Calculated properties

| Formula | System | Method | Remark | Result |
|---|---|---|---|---|
| Co native oxide surface model: wurtzite CoO(0001), 5.7 OH/nm², all bridging | reaction EtOH → OEt* + H* (by O-H scission; EtOH = ethanol), 1.40 nm² cell, gas at 10 Pa | transition-state theory on r²SCAN+rVV10 | this method missed its lab check on sticking probabilities; includes a rearrangement of the surface; no saddle was found; the product can fall back, so it assumes a further step that takes 1 s | log10 of the net rate per site in s⁻¹, ignoring competing reactions (150 °C) 2.0; log10 of the net rate per site in s⁻¹, ignoring competing reactions (250 °C) -1.0; log10 of the net rate per site in s⁻¹, ignoring competing reactions (350 °C) -2.9; log10 of the net rate per site in s⁻¹, ignoring competing reactions (450 °C) -4.4 |
| pristine cubic TaN(100), distorted | reaction Ta(NMe2)5 → Ta(NMe2)4* + NMe2* (Ta(NMe2)5 = pentakis(dimethylamido)tantalum) at a full inhibitor layer of bis(dimethylamino)dimethylsilane (bound by SiMe2(NMe2)2 → SiC4H12N* + C2H6N*; 1.3 per nm²), 1.54 nm² cell, gas at 10 Pa | transition-state theory on rev-vdW-DF2//r²SCAN+rVV10 | not checked against measurements; a product has no bond to the surface, and might desorb; from a constrained structure, not a true saddle; its electronic state is in doubt; the ideal slab's distortion is peculiar to this cell; the product can fall back, so it assumes a further step that takes 1 s; with estimated vibrations | log10 of the net rate per site in s⁻¹, ignoring competing reactions (150 °C) -17.6; log10 of the net rate per site in s⁻¹, ignoring competing reactions (250 °C) -17.6; log10 of the net rate per site in s⁻¹, ignoring competing reactions (350 °C) -17.5 |
| bare tungsten(110) | reaction MoO2(acac)2 → C10H13MoO6* + H* (by C-H scission; MoO2(acac)2 = bis(acetylacetonato)dioxomolybdenum) at a full inhibitor layer of aniline (bound by aniline → C6H6N* + ½ H2; 2.7 per nm²), 1.48 nm² cell, gas at 10 Pa | transition-state theory on rev-vdW-DF2//r²SCAN+rVV10 | not checked against measurements; a product has no bond to the surface, and might desorb; assumes that the H is carried off; with estimated vibrations | log10 of the net rate per site in s⁻¹, ignoring competing reactions (150 °C) -10.5; log10 of the net rate per site in s⁻¹, ignoring competing reactions (250 °C) -6.0; log10 of the net rate per site in s⁻¹, ignoring competing reactions (350 °C) -3.0 |
| bare ruthenium(0001) | reaction [C7H5O2]* + Ru(tmm)(CO)3 → [C7H5O2]Ru(tmm)(CO)2* + CO (Ru(tmm)(CO)3 = tricarbonyl(trimethylenemethane)ruthenium) at a full inhibitor layer of benzoic acid (bound by PhCOOH → C7H5O2* + ½ H2; 1.9 per nm²), 1.57 nm² cell, gas at 10 Pa | transition-state theory on r²SCAN+rVV10 | not checked against measurements; an unconfirmed saddle; with estimated vibrations | log10 of the net rate per site in s⁻¹, ignoring competing reactions (150 °C) -15.5; log10 of the net rate per site in s⁻¹, ignoring competing reactions (250 °C) -12.8; log10 of the net rate per site in s⁻¹, ignoring competing reactions (350 °C) -10.9 |
| bare molybdenum(110) | reaction [C4H9S]* + Ta(NtBu)(NMe2)3 → NMe2* + [C4H9S]Ta(NtBu)(NMe2)2 (Ta(NtBu)(NMe2)3 = (tert-butylimido)tris(dimethylamido)tantalum) at a full inhibitor layer of butanethiol (bound by BuSH → C4H9S* + ½ H2; 5.9 per nm²), 1.54 nm² cell, gas at 10 Pa | transition-state theory on r²SCAN+rVV10 | not checked against measurements; a surface atom is drawn up, over an unknown barrier; an inhibitor lifts off the surface, over an unknown barrier; from a constrained structure, not a true saddle; the final products' energy is unknown; with estimated vibrations | log10 of the net rate per site in s⁻¹, ignoring competing reactions (150 °C) -101.9; log10 of the net rate per site in s⁻¹, ignoring competing reactions (250 °C) -83.6; log10 of the net rate per site in s⁻¹, ignoring competing reactions (350 °C) -71.2 |
| Si0.5Ge0.5(100)(2×1) at 1 ML H coverage (one H on each dimer atom) | reaction Ge-H* + Si3H8 → Ge-SiH2(SiH3)* + SiH4, 1.22 nm² cell, gas at 10 Pa | transition-state theory on ωB97M-V//r²SCAN+rVV10 | r2SCAN+rVV10 missed its lab check on sticking probabilities; one random arrangement of the alloy; with estimated vibrations | log10 of the net rate per site in s⁻¹, ignoring competing reactions (150 °C) -21.5; log10 of the net rate per site in s⁻¹, ignoring competing reactions (250 °C) -17.5; log10 of the net rate per site in s⁻¹, ignoring competing reactions (350 °C) -14.7; log10 of the net rate per site in s⁻¹, ignoring competing reactions (450 °C) -12.7 |
| bare copper(111) | reaction HfCl4 → HfCl3* + Cl* at a full inhibitor layer of benzoic acid (bound by PhCOOH → C7H5O2* + ½ H2; 5.4 per nm²), 1.48 nm² cell, gas at 10 Pa | transition-state theory on rev-vdW-DF2//r²SCAN+rVV10 | not checked against measurements; an inhibitor lifts off the surface, over an unknown barrier; from a constrained structure, not a true saddle; includes a rearrangement of the surface; the inhibitors move aside, over an unknown barrier; the top may be a constrained point on the way into the layer; with estimated vibrations | log10 of the net rate per site in s⁻¹, ignoring competing reactions (150 °C) -19.2; log10 of the net rate per site in s⁻¹, ignoring competing reactions (250 °C) -15.3; log10 of the net rate per site in s⁻¹, ignoring competing reactions (350 °C) -12.7 |
| amorphous HfO2 with 6.7 OH per nm² | reaction [C2H3O2]* + HfCpCl3 → Cl* + [C2H3O2]Hf(C5H5)Cl2* (HfCpCl3 = trichloro(cyclopentadienyl)hafnium) at a full inhibitor layer of acetic acid (bound by AcOH + OH* → C2H3O2* + H2O; 6.7 per nm²), less one molecule per cell,, 1.19 nm² cell, gas at 10 Pa | transition-state theory on r²SCAN+rVV10 | not checked against measurements; an unconfirmed saddle; one patch of a glass that a learned potential made; other bonds change too; the product can fall back, so it assumes a further step that takes 1 s; with estimated vibrations | log10 of the net rate per site in s⁻¹, ignoring competing reactions (150 °C) -10.8; log10 of the net rate per site in s⁻¹, ignoring competing reactions (250 °C) -11.5; log10 of the net rate per site in s⁻¹, ignoring competing reactions (350 °C) -12.1 |
| bare TiN(100) | reaction RuO4 → RuO3* + O* at a full inhibitor layer of methanesulfonic acid (bound by MeSO3H → CH3SO3* + ½ H2; 5.6 per nm²), less one molecule per cell,, 1.78 nm² cell, gas at 10 Pa | transition-state theory on optB88-vdW//r²SCAN+rVV10 | not checked against measurements; a higher saddle may lie on the way; no saddle was found; the product can fall back, so it assumes a further step that takes 1 s; the products lie above the transition state; with estimated vibrations | log10 of the net rate per site in s⁻¹, ignoring competing reactions (150 °C) -17.9; log10 of the net rate per site in s⁻¹, ignoring competing reactions (250 °C) -14.5; log10 of the net rate per site in s⁻¹, ignoring competing reactions (350 °C) -12.2 |
| hydroxylated rutile SnO2(110), with 4.7 terminal OH and 4.7 bridging OH per nm² | reaction O-H* + HfCp(NMe2)3 → O-Hf(NMe2)3* + CpH (with further changes of bonds; HfCp(NMe2)3 = (cyclopentadienyl)tris(dimethylamido)hafnium), 1.29 nm² cell, gas at 10 Pa | transition-state theory on optB88-vdW//r²SCAN+rVV10 | r2SCAN+rVV10 missed its lab check on sticking probabilities; a higher saddle may lie on the way; a lower path may exist; an electron probably moves on adsorption; other bonds change too; sensitive to the slab's thickness; with estimated vibrations | log10 of the net rate per site in s⁻¹, ignoring competing reactions (150 °C) -3.5; log10 of the net rate per site in s⁻¹, ignoring competing reactions (250 °C) -3.7; log10 of the net rate per site in s⁻¹, ignoring competing reactions (350 °C) -3.9; log10 of the net rate per site in s⁻¹, ignoring competing reactions (450 °C) -3.9 |
| native oxide of tungsten, modeled as amorphous WO3 with 4.1 OH per nm² | reaction C5H13O3Si* + H2O → C5H14O3Si + OH* at a full inhibitor layer of trimethoxy(propyl)silane (bound by Si(nPr)(OMe)3 + H* → SiC5H13O2* + CH4O; 2.0 per nm²), 1.46 nm² cell, gas at 10 Pa | transition-state theory on rev-vdW-DF2//r²SCAN+rVV10 | r2SCAN+rVV10 missed its lab check on layers' densities and losses; a higher saddle may lie on the way; one patch of a glass that a learned potential made; with estimated vibrations | log10 of the net rate per site in s⁻¹, ignoring competing reactions (150 °C) -12.8; log10 of the net rate per site in s⁻¹, ignoring competing reactions (250 °C) -10.3; log10 of the net rate per site in s⁻¹, ignoring competing reactions (350 °C) -8.6; log10 of the net rate per site in s⁻¹, ignoring competing reactions (450 °C) -7.3 |
| OH-terminated amorphous Al2O3 (7.2 OH nm⁻²) | reaction MoF6 → MoF5* + F* at a full inhibitor layer of (dimethylamino)trimethylsilane (bound by SiMe3(NMe2) + H* → SiC3H9* + C2H7N; 2.7 per nm²), 1.11 nm² cell, gas at 10 Pa | transition-state theory on rev-vdW-DF2//r²SCAN+rVV10 | not checked against measurements; one patch of a glass that a learned potential made; the slab has a lower form; with estimated vibrations | log10 of the net rate per site in s⁻¹, ignoring competing reactions (250 °C) -21.8; log10 of the net rate per site in s⁻¹, ignoring competing reactions (400 °C) -17.3 |
| dried amorphous SiO2, with strained, exposed Si and 1.4 free OH per nm² | reaction O-H* + Ru(tmm)(CO)3 → O-Ru(CO)3(tmm·H)* (Ru(tmm)(CO)3 = tricarbonyl(trimethylenemethane)ruthenium) at a full inhibitor layer of (dimethylamino)trimethylsilane (bound by SiMe3(NMe2) → SiC3H9* + C2H6N*; 0.7 per nm²), 1.45 nm² cell, gas at 10 Pa | transition-state theory on ωB97M-V//r²SCAN+rVV10 | not checked against measurements; one patch of a glass that a learned potential made; the product can fall back, so it assumes a further step that takes 1 s; the slab has a lower form; with estimated vibrations | log10 of the net rate per site in s⁻¹, ignoring competing reactions (150 °C) -8.6; log10 of the net rate per site in s⁻¹, ignoring competing reactions (250 °C) -7.2; log10 of the net rate per site in s⁻¹, ignoring competing reactions (350 °C) -7.7 |
| clean tetragonal W2N(001) with a β-Mo2N-type structure | reaction Ru(EtCp)2 → C14H17Ru* + H* (by C-H scission, on the surface's metal atoms; Ru(EtCp)2 = bis(ethylcyclopentadienyl)ruthenium) at a full inhibitor layer of (dimethylamino)trimethylsilane (bound by SiMe3(NMe2) → SiC5H14N* + ½ H2; 2.0 per nm²), less one molecule per cell,, 1.46 nm² cell, gas at 10 Pa | transition-state theory on r²SCAN+rVV10 | not checked against measurements; an unconfirmed saddle; assumes that the H is carried off; its electronic state is in doubt; the slab has a lower form; with estimated vibrations | log10 of the net rate per site in s⁻¹, ignoring competing reactions (150 °C) 4.2; log10 of the net rate per site in s⁻¹, ignoring competing reactions (250 °C) 4.1; log10 of the net rate per site in s⁻¹, ignoring competing reactions (350 °C) 3.9 |
| OH-terminated disordered RuO2 layer on Ru(0001) at 3.8 OH/nm², modelling native ruthenium oxide | reaction O-H* + Ru(tmm)(CO)3 → O-Ru(CO)3(tmm·H)* (Ru(tmm)(CO)3 = tricarbonyl(trimethylenemethane)ruthenium) at a full inhibitor layer of acetylacetone (enol) (bound by Hacac + OH* → C5H7O2* + H2O; 2.5 per nm²), 1.57 nm² cell, gas at 10 Pa | transition-state theory on r²SCAN+rVV10 | not checked against measurements; one patch of a glass that a learned potential made; the product can fall back, so it assumes a further step that takes 1 s; with estimated vibrations | log10 of the net rate per site in s⁻¹, ignoring competing reactions (150 °C) -15.9; log10 of the net rate per site in s⁻¹, ignoring competing reactions (250 °C) -15.5; log10 of the net rate per site in s⁻¹, ignoring competing reactions (350 °C) -15.3 |
| amorphous Si3N4 with 4.3 NH2 and 4.3 NH per nm², carrying the product of N-H* + Ru(acac)2(CO)2 → N-Ru(acac)(CO)2* + Hacac | reaction Ru(acac)(CO)2* + H2 → RuH(CO)2* + Hacac, 2.33 nm² cell, gas at 10 Pa | transition-state theory on r²SCAN+rVV10 | not checked against measurements; its edge-sharing tetrahedra may be unusually reactive; one patch of a glass that a learned potential made; the precursor's own reaction is doubtful; the slab has a lower form | log10 of the net rate per site in s⁻¹, ignoring competing reactions (150 °C) -4.4; log10 of the net rate per site in s⁻¹, ignoring competing reactions (250 °C) -3.1; log10 of the net rate per site in s⁻¹, ignoring competing reactions (350 °C) -2.3; log10 of the net rate per site in s⁻¹, ignoring competing reactions (450 °C) -1.6 |
| amorphous MoO3 with 4.1 OH per nm² (a model of molybdenum's native oxide) | reaction O-H* + HfCl4 → O-HfCl3* + HCl at a full inhibitor layer of ethanol (bound by EtOH + OH* → C2H5O* + H2O; 3.4 per nm²), 1.46 nm² cell, gas at 10 Pa | transition-state theory on r²SCAN+rVV10 | not checked against measurements; a structure isn't fully relaxed; from a constrained structure, not a true saddle; one patch of a glass that a learned potential made; the separated products may be too high; with estimated vibrations | log10 of the net rate per site in s⁻¹, ignoring competing reactions (150 °C) -2.8; log10 of the net rate per site in s⁻¹, ignoring competing reactions (250 °C) 0.9; log10 of the net rate per site in s⁻¹, ignoring competing reactions (350 °C) 3.1 |
| 4H-SiC(0001) surface with each outermost Si atom capped by a single H | reaction Si-H* + HfCp(NMe2)3 → Si-Hf(C5H5)(NMe2)2* + HNMe2 (HfCp(NMe2)3 = (cyclopentadienyl)tris(dimethylamido)hafnium), 0.98 nm² cell, gas at 10 Pa | transition-state theory on HSE06-D3(BJ)//r²SCAN+rVV10 | r2SCAN+rVV10 missed its lab check on sticking probabilities; from a constrained structure, not a true saddle; on the hexagonally stacked one of this polytype's two terraces; with estimated vibrations | log10 of the net rate per site in s⁻¹, ignoring competing reactions (150 °C) -16.1; log10 of the net rate per site in s⁻¹, ignoring competing reactions (250 °C) -13.9; log10 of the net rate per site in s⁻¹, ignoring competing reactions (350 °C) -12.3; log10 of the net rate per site in s⁻¹, ignoring competing reactions (450 °C) -11.2 |
| clean NiAl (110) facet | reaction Hf(NMe2)4 → C8H23HfN4* + H* (by C-H scission; Hf(NMe2)4 = tetrakis(dimethylamido)hafnium) at a full inhibitor layer of butanethiol (bound by BuSH → C4H9S* + ½ H2; 6.5 per nm²), 0.92 nm² cell, gas at 10 Pa | transition-state theory on r²SCAN+rVV10 | not checked against measurements; a surface atom is drawn up, over an unknown barrier; crowded by its periodic images; from a constrained structure, not a true saddle; the final products' energy is unknown; the inhibitors move aside, over an unknown barrier; with estimated vibrations | log10 of the net rate per site in s⁻¹, ignoring competing reactions (150 °C) -81.4; log10 of the net rate per site in s⁻¹, ignoring competing reactions (250 °C) -67.1; log10 of the net rate per site in s⁻¹, ignoring competing reactions (350 °C) -57.4 |
| Si(100)-(2×1):NH2,H (one pair per dimer, NH2 confined to one side of the dimer row) | reaction N-H* + Ru(tmm)(CO)3 → N-Ru(CO)3(tmm·H)* (Ru(tmm)(CO)3 = tricarbonyl(trimethylenemethane)ruthenium), 1.18 nm² cell, gas at 10 Pa | transition-state theory on ωB97M-V//r²SCAN+rVV10 | r2SCAN+rVV10 missed its lab check on sticking probabilities; the product can fall back, so it assumes a further step that takes 1 s; the saddle may be that of another motion; with estimated vibrations | log10 of the net rate per site in s⁻¹, ignoring competing reactions (150 °C) -13.7; log10 of the net rate per site in s⁻¹, ignoring competing reactions (250 °C) -13.8; log10 of the net rate per site in s⁻¹, ignoring competing reactions (350 °C) -13.9; log10 of the net rate per site in s⁻¹, ignoring competing reactions (450 °C) -13.9 |
| hydroxylated (0001) surface of wurtzite ZnO with 5.6 bridging OH groups per nm² | reaction O-H* + HfCl4 → O-HfCl3* + HCl at a full inhibitor layer of butanethiol (bound by BuSH + OH* → C4H9S* + H2O; 5.5 per nm²), less one molecule per cell,, 1.44 nm² cell, gas at 10 Pa | transition-state theory on r²SCAN+rVV10 | not checked against measurements; from a constrained structure, not a true saddle; other bonds change too; the polar slab has an unscreened field; the top may be a constrained point on the way into the layer; with estimated vibrations | log10 of the net rate per site in s⁻¹, ignoring competing reactions (150 °C) 0.8; log10 of the net rate per site in s⁻¹, ignoring competing reactions (250 °C) 0.4; log10 of the net rate per site in s⁻¹, ignoring competing reactions (350 °C) 0.2 |
| clean (001) surface of C54-TiSi2 | reaction Hf(MeCp)2Me2 → C14H19Hf* + H* (by C-H scission; Hf(MeCp)2Me2 = dimethylbis(methylcyclopentadienyl)hafnium), 1.57 nm² cell, gas at 10 Pa | transition-state theory on rev-vdW-DF2//r²SCAN+rVV10 | this method missed its lab check on sticking probabilities; assumes that the H is carried off; includes a rearrangement of the surface; other bonds change too; the slab has a lower form | log10 of the net rate per site in s⁻¹, ignoring competing reactions (150 °C) 3.9; log10 of the net rate per site in s⁻¹, ignoring competing reactions (250 °C) 4.0; log10 of the net rate per site in s⁻¹, ignoring competing reactions (350 °C) 3.7; log10 of the net rate per site in s⁻¹, ignoring competing reactions (450 °C) 3.1 |
| bare rhodium(111) | reaction Ru(EtCp)2 → C14H17Ru* + H* (by C-H scission; Ru(EtCp)2 = bis(ethylcyclopentadienyl)ruthenium) at a full inhibitor layer of aniline (bound by aniline → C6H6N* + ½ H2; 3.0 per nm²), less one molecule per cell,, 0.99 nm² cell, gas at 10 Pa | transition-state theory on rev-vdW-DF2//r²SCAN+rVV10 | not checked against measurements; assumes that the H is carried off; its electronic state is in doubt; r2SCAN+rVV10's magnetism here may be an artefact; with estimated vibrations | log10 of the net rate per site in s⁻¹, ignoring competing reactions (150 °C) 4.1; log10 of the net rate per site in s⁻¹, ignoring competing reactions (250 °C) 3.8; log10 of the net rate per site in s⁻¹, ignoring competing reactions (350 °C) 3.1 |
| bare Pt(111) | reaction C6H17N2Si* → CH2* + C5H15N2Si* at a full inhibitor layer of bis(dimethylamino)dimethylsilane (bound by SiMe2(NMe2)2 → SiC6H17N2* + ½ H2; 1.2 per nm²), 1.67 nm² cell | transition-state theory on rev-vdW-DF2//r²SCAN+rVV10 | r2SCAN+rVV10 missed its lab check on layers' densities and losses; faster ways of decomposing weren't searched; the product can fall back, so it assumes a further step that takes 1 s; the products may lie far above their lowest places; with estimated vibrations | log10 of the net rate per site in s⁻¹, ignoring competing reactions (150 °C) -0.4; log10 of the net rate per site in s⁻¹, ignoring competing reactions (250 °C) 0.5; log10 of the net rate per site in s⁻¹, ignoring competing reactions (350 °C) 0.4; log10 of the net rate per site in s⁻¹, ignoring competing reactions (450 °C) 0.4 |